[SevenNet-l3i5 (machine-learned potential)] Hf4TiCN4 [R3m]: frequency of the lowest Γ-point optical mode (negative values denote imaginary frequencies) = 72.02 cm-1
[EAM (force field)] TaW [Cmmm], -1.5% uniaxial strain along [010]: frequency of the lowest Γ-point optical mode (negative values denote imaginary frequencies) = 102.6 cm-1
[PBE+D3(BJ)] trigonal Al2SeS [P3m1], +1.6% equibiaxial strain in (0001): frequency of the lowest Γ-point optical mode (negative values denote imaginary frequencies) = 25.42 cm-1
[Stillinger-Weber (force field)] trigonal Zn8S5Se3 [P3m1]: frequency of the lowest Γ-point optical mode (negative values denote imaginary frequencies) = 29.17 cm-1